Computed values

r²SCAN ΔSCF on r²SCAN+rVV10 geometries predicts that a Hf atom (in C3H8HfN; bonded to N, and to 3 O of the surface) of the adsorbed product of the step O-H* + (O)2Hf(NEtMe)2* → (O)3Hf(NEtMe)* + HNEtMe (earlier: Hf(NEtMe)4 binds at O-H and loses NEtMe as HNEtMe, then the grafted group loses NEtMe as HNEtMe to another O-H) on hydroxylated monoclinic HfO2(-111), with 2.3 terminal OH and 2.3 bridging OH per nm² (coverage 0.76 per nm²) (remark: not checked against measurements; the product may have lower forms; less sure for a transition metal in a compound) has a ΔEB(Hf 4f7/2) relative to Hf with 4 N nearest neighbors in gas-phase Hf(NEtMe)4 of 0.73 eV, an initial-state part of the Hf 4f7/2 shift (relative to Hf bonded to 4 N in gaseous Hf(NEtMe)4) of 1.34 eV and a final-state (screening) part of the Hf 4f7/2 shift (relative to Hf bonded to 4 N in gaseous Hf(NEtMe)4) of -0.61 eV. PBEsol on HSE06 geometries predicts that an As_O center in α-Al₂O₃ (R3̄c) (charge 0, spin 1/2, about C2 symmetry, nucleus: Al with 6 O at 1.86 to 1.97 Å, 4.72 Å from the atom with the most spin, mean of 2 alike) (remark: the isotropic part lacks core polarization) has an isotropic component of the aluminum-27 hyperfine interaction of 16.6 MHz and a ²⁷Al dipolar hyperfine coupling b (A∥ = a_iso + 2b) of 1.56 MHz. rev-vdW-DF2 predicts that SiCl₄(ads) → SiCl₃(ads) + Cl(ads) on the Rh(111) surface (remark: the saddle is mainly another motion than the bond's breaking) has a Si-Cl bond length in the transition state (breaking bond) of 2.09 angstrom, a ν_imag of the transition state (magnitude, slab frozen) of 105 1/cm, a total net Bader charge of the adsorbed species in the TS geometry of -0.03 e and a change in forward activation energy on including zero-point energy of -0.02 eV. DFT-PBEsol gives polar orthorhombic (Pca21) ZrO₂ with 6.25% Ce on the cation sites, the dopants filling adjacent cation planes in turn, normal to the b axis (σ = 0, Zr₃₀Ce₂O₆₄ simulation cell, monodomain, direction 1 = longest axis, direction 3 = +P defined from the fluorite structure) (remark: not checked against measurements) an elastic constant C11 of 354 GPa, an elastic constant C22 of 369 GPa, an elastic constant C33 of 355 GPa, an elastic constant C23 of 126 GPa, an elastic constant C13 of 113 GPa and an elastic constant C12 of 145 GPa. PBEsol ΔSCF on r²SCAN geometries predicts that a W_Hf-Oᵢ pair in HfZrO₄ (Pc) (polar orthorhombic phase, Hf and Zr in alternate (001) planes, charge 0, on the O site with 2 Hf at 2.04 to 2.13 Å and 1 Zr at 2.17 Å, atom: W with 7 O at 1.84 to 2.22 Å, part of the defect) (remark: such values missed their lab check, which had only other elements) has a W 4f binding energy minus that of tungsten substituting for hafnium in charge state +2 of -0.79 eV. rev-vdW-DF2//r²SCAN+rVV10 predicts that tricarbonyl(2,3-dimethylbutadiene)ruthenium adsorbed on a full inhibitor layer of acetic acid (bound by AcOH + NH2* → C2H3O2* + NH3; 4.3 per nm²), less one molecule per cell, on amorphous Si₃N₄ with surface densities of 4.3 NH₂ and 4.3 NH per nm² (slab cell with a surface area of 1.16 nm²) (remark: not checked against measurements; one patch of a glass that a learned potential made; the slab has a lower form) has an energy change on adsorption of the intact molecule (negative if bound) of -0.68 eV. PBE0-D3(BJ) predicts that the gas-phase reaction HfCp2(OtBu)2 → HfCp2(OH)(OtBu) + Me2C=CH2 (remark: not checked against measurements) has an enthalpy of activation at 298 K (one step) of 245.3 kJ/mol and an activation entropy ΔS‡ at T = 298 K and p = 1 bar for a single step of -1 J/(mol K). ωB97M-V/C-PCM//B3LYP-D4 predicts that the SiHF₂-H + CH3CO3H reaction (Si–H oxidation, aqueous) (stepwise oxidation mechanism, 3 additional explicit waters, etchant concentration 1 mol/L) (remark: this method missed its lab check) has a relative Gibbs energy of the pre-reactive complex (25 °C, separated reactants as zero) of 26.6 kJ/mol, a G(TS1) − G(separated reactants) for Si–O bond formation with H transfer at 25 °C of 32.6 kJ/mol, a Gibbs free energy change for forming the intermediate adduct from the separated reactants at 25 °C of 41.6 kJ/mol, a ΔG‡ of TS2 for H transfer with O–H formation, Si–H cleavage and O–O cleavage at 25 °C, measured from the separated reactants of 88.8 kJ/mol and a ΔGPC relative to isolated reactants (T = 25 °C) of -434.1 kJ/mol. ωB97M-V//ωB97X-D3(BJ) (ωB97X-V for some structures) gives the gas-phase reaction MoOF4 + Si(NH2)4 → Mo(NHSi(NH2)3)(OH)F4 (second reactant: a molecular model of an amino group; surface modeled: silicon nitride) (remark: not checked against measurements; a species has a lower, rearranged form) an enthalpy of reaction at 298 K of 41.5 kJ/mol, a free enthalpy of reaction ΔrG at 100 °C and 1 bar of 103.4 kJ/mol, a free enthalpy of reaction ΔrG at 200 °C and 1 bar of 121.0 kJ/mol, a free enthalpy of reaction ΔrG at 300 °C and 1 bar of 138.6 kJ/mol and a free enthalpy of reaction ΔrG at 400 °C and 1 bar of 156.1 kJ/mol. LAK ΔSCF on r²SCAN geometries predicts that a Ti atom (bonded to 3 N at 2.08 to 2.09 Å and 2 O at 2.17 to 2.29 Å; 3.5 Å from the defect's centre; in the electrode's outer plane that the polarization points towards) at F on O's site (2.0 Å into the orthorhombic Hf0.5Zr0.5O2 from the electrode's outer plane that the polarization points towards) in a stack of orthorhombic Hf₀.₅Zr₀.₅O₂ thin film between (111)-oriented TiN electrodes, with 5.6 additional oxygen atoms per square nanometer (remark: atoms' shifts narrowly missed their lab check; one small model of the interface; the oxide has a head-to-head domain wall) has a Ti 2p core-level shift (CLS) referenced to the same atom in the defect-free cell of -0.16 eV. r²SCAN+rVV10//rev-vdW-DF2 gives O* + H₂* → H* + OH* on Ru(101̄5) (remark: not checked against measurements) a ΔE of reaction with adsorbates at infinite separation of -0.32 eV. r²SCAN-D4/SMD//B3LYP-D4 predicts that the aqueous cleavage of the Si-N bond of Si(OH)3-NHSiF3 (a cluster model of silicon nitride) by F⁻ (3 further explicit waters, etchant at 1 mol/L, associative path) (remark: this method missed its lab check; ωB97M-V's Si-N barriers are far below those from measured etch rates) has a ΔG‡(25 °C, largest rise from reactants or any earlier minimum) of 67.8 kJ/mol and a log10 of the per-bond transition state theory rate in s⁻¹ at 25 °C in 1 M etchant of 0.9. r²SCAN+rVV10 with HSE06 band edges gives W on As's site in As2Se3 (C2/m) (on the 4i site with 6 Se neighbours at a mean 2.68 Å) (remark: a further charge may be stable; this method missed its lab check) a highest stable defect charge state of 3 e. PBE0-D3(BJ)//ωB97X-D3(BJ) gives the gas-phase dissociative electron attachment e⁻ + tBuNH2 → NHtBu + H⁻ (parent molecule: tert-butylamine) (remark: not checked against measurements) a thermochemical onset at 0 K of 3.52 eV. DFT-r2SCAN gives a Zn atom (bonded to 4 O; 3.29 Å from the defect) at an O vacancy holding two H (charge +2; as one H on metal and a hydroxyl; the missing O was bonded to 1 In, 1 Ga and 1 Zn; nearest metals Zn at 1.9 Å, In at 2.1 Å, Ga at 2.7 Å, Zn at 3.4 Å and Zn at 3.4 Å) in a-InGaZnO₄ at a low density of 5.53 g/cm³ (remark: not checked against measurements; a learned potential made the glass; without the cell's charged background, about 0.2 eV higher per unit of positive charge; with the core hole its sign may differ) a Zn 1s XPS binding energy shift (initial-state approximation) referenced to the mean of all Zn sites in the defect-free film of 0.13 eV and an initial-state ΔBE(Zn 1s) vs. the same atom without the defect of 0.05 eV. ωB97M-V//ωB97X-D3(BJ) predicts that the gas-phase ion-pair formation e⁻ + SnMe2(NMe2) → SnMe(NMe2)⁺ + CH3⁻ + e⁻ (remark: not checked against measurements) has a thermochemical onset at 0 K of 8.68 eV. HSE06-D3(BJ)//r²SCAN+rVV10 with a ωB97M-V cluster correction predicts that the etch step (*O)2SiCl2 + Cl2(g) → (*O)SiCl3 + *OCl (Cl2 breaking the Si-O back bond) on SiO₂(0001) (α-quartz, 9.7 geminal SiOH/nm²) (1.44 nm² slab model) (remark: not checked against measurements) has an initial-state adsorption energy Ead (negative for binding) of -0.26 eV and an energy of the product state with respect to the non-interacting reactants of 2.33 eV. DFT-r2SCAN predicts that a W vacancy in a stack of amorphous HfO2 between W(110) electrodes with 6.2 more O per nm² (topmost electrode plane facing the oxide at interface 1, 2 O + 6 W ligands, Ns = 8.8×10¹³ cm⁻²) (remark: one site in one model; includes a wider rearrangement of the stack; only its sign was checked against measurements) has an electron barrier shift (positive for an increase in effective work function) of -0.06 eV. PBEsol on HSE06 geometries gives S on Si's site in diamond cubic Si (Fd-3m) (charge +1, spin 1/2, about C3v symmetry, nucleus: Si with 4 Si at 2.35 to 2.37 Å, 2.35 Å from the atom with the most spin, mean of 9 alike) (remark: the isotropic part lacks core polarization) a Fermi-contact hyperfine coupling a for silicon-29 of 3.85 MHz and a silicon-29 dipolar hyperfine coupling constant (A∥ − A_iso)/2 of 0.09 MHz. optB88-vdW//rev-vdW-DF2 predicts that an adlayer of CH3CH(CH2)CH3 on Al-terminated θ-CuAl2(001) (1.46 nm² cell) (remark: not checked against measurements; lies above a mixture of thinner and denser layers in rev-vdW-DF2) has an E_f per adsorbate at 2.1 nm⁻² (average, referenced to CH₄(g) and H₂(g)) of 1.81 eV. r²SCAN+rVV10 predicts that SiF₄ adsorbed on the hydrogen-terminated Si₀.₅Ge₀.₅(100) surface with a (2×1) dimer reconstruction and a single H on each dimer atom (molecular adsorbate, areal density 0.82 nm⁻²) (remark: one random arrangement of the alloy) has a Q_Bader(adsorbate), net of -0.05 e and an adsorbate-induced shift of the vacuum level of 0.04 eV. PBE0-D3(BJ)//ωB97X-D3(BJ) predicts that the gas-phase dissociative electron attachment e⁻ + Sn(iPr)(NMe2)2 → Sn(NMe2)2 + iPr⁻ (remark: not checked against measurements) has a thermochemical onset at 0 K of 1.05 eV. ωB97X-D3(BJ) predicts that gaseous RuBr2(CO)⁻ (doublet, anion of: dibromo(carbonyl)ruthenium) has a ruthenium–bromine distance (centre to ligand) of 2.436 angstrom, a ruthenium–carbon distance of 1.755 angstrom, a Br–Ru–Br valence angle of 161 ° and a bromine–ruthenium–carbon angle of 99 °. DFT-r2SCAN gives an O atom (bonded to 1 In and 2 Ga; 3.09 Å from the defect) at interstitial H (charge -1; as a hydroxyl; nearest metals Ga at 2.5 Å, Ga at 2.5 Å, Ga at 2.7 Å, Ga at 3.0 Å and Ga at 3.1 Å) in amorphous In-Ga oxide (In:Ga = 1:5) (remark: such values missed their lab check; a learned potential made the glass; metals trap two of the electrons, and in HSE06 such forms are almost never as stable as charge +1; includes a lasting rearrangement of the glass) a C_Q (e²qQ/h) of ¹⁷O of 4.87 MHz and a ηQ of 0.37.